Calculated properties

We ran r2SCAN on RbZnBe3F9 (space group P-6c2) and found that its frequency of the strongest IR mode is 744 cm⁻¹, its highest infrared intensity among the vibrational modes is 2151 km/mol, its infrared intensity sum is 5167 km/mol and its largest ωLO among the polar modes is 984 cm⁻¹.